Calculations on vanadium (V, which isn't a vacancy) on W's site in 2H-WS2 in P63/mmc with DD-RSH-CAM (remark: this method missed its lab check) yield a highest stable charge of 0.00 e and a lowest stable charge of -1 e. With hybrid DFT (HSE06), we obtain for Zn on Mo's site in 2H-MoSe2 in P63/mmc a highest stable charge of 0.00 e and a lowest stable charge of -2 e. With DD-RSH-CAM, we obtain for In on Mo's site in 3R-MoS2 in R3m (remark: this method missed its lab check) a highest stable charge of 0.00 e. Calculations on interstitial Fe in α-SnO in P4/nmm with r2SCAN+rVV10 with HSE06 band edges (remark: a lower state may be missing; a further charge may be stable; this method missed its lab check) yield a highest stable charge of 1 e and a lowest stable charge of 0.00 e. Calculations on interstitial H in wurtzite AlN in P63mc with hybrid DFT (HSE06) yield a highest stable charge of 1 e and a lowest stable charge of -1 e. Calculations on Pt incorporated on the Ga sublattice in ZnInGaO<sub>4</sub> in R3m with hybrid DFT (HSE06) (remark: a charge may not be stable) yield a highest stable charge of 2 e. With hybrid DFT (HSE06), we obtain for a Na interstitial defect in tausonite (SrTiO<sub>3</sub>) (remark: a lower state may be missing; this method missed its lab check) a highest stable charge of 1 e and a lowest stable charge of 0.00 e. With hybrid DFT (HSE06), we obtain for Si incorporated on the O sublattice in tetragonal BaTiO<sub>3</sub> (at the 1b Wyckoff position with 2 Ti nearest neighbours, average distance 2.05 Å) (remark: the perfect host is probably unstable at 0 K; a further charge may be stable) a highest stable charge of 4 e and a lowest stable charge of 0.00 e. With r2SCAN with HSE06 band edges, we obtain for Cl on N's site in wurtzite InN in P63mc (remark: a further charge may be stable; this method missed its lab check) a highest stable charge of 2 e and a lowest stable charge of 0.00 e. With DD-RSH-CAM, we obtain for interstitial Cr in rhombohedral Bi2Te3 in R-3m (remark: a lower state may be missing; a further charge may be stable; this method missed its lab check) a highest stable charge of 2 e and a lowest stable charge of 0.00 e. Calculations on B on O's site in ferroelectric LiTaO3 in R3c with DD-RSH-CAM (remark: a further charge may be stable) yield a highest stable charge of 5 e and a lowest stable charge of -3 e. Calculations on Cu on Zr's site in ZrO2 in Pca21 with DD-RSH-CAM (remark: the carriers may be the host's own; a charge may not be stable; a further charge may be stable; this method missed its lab check) yield a highest stable charge of 4 e. Calculations on S incorporated on the F sublattice in CaF<sub>2</sub> in Fm-3m with r2SCAN with HSE06 band edges (remark: a further charge may be stable; the carriers may be the host's own; a charge may not be stable; this method missed its lab check) yield a highest stable charge of 5 e. With hybrid DFT (HSE06), we obtain for C incorporated on the In sublattice in In<sub>3</sub>AlAs<sub>4</sub> in P-43m (ordered phase of the alloy) (remark: this method missed its lab check) a highest stable charge of 1 e and a lowest stable charge of 0.00 e. With hybrid DFT (HSE06), we obtain for C incorporated on the N sublattice in anosovite-type Ta<sub>3</sub>N<sub>5</sub> (4c site, 4-fold coordinated by tantalum, average site–Ta distance 2.14 Å) (remark: a lower state may be missing; a further charge may be stable; not checked against measurements) a highest stable charge of 5 e and a lowest stable charge of -1 e. With r2SCAN with HSE06 band edges, we obtain for Zr incorporated on the Pb sublattice in tetragonal PbTiO<sub>3</sub> (remark: a further charge may be stable) a highest stable charge of 2 e and a lowest stable charge of 0.00 e.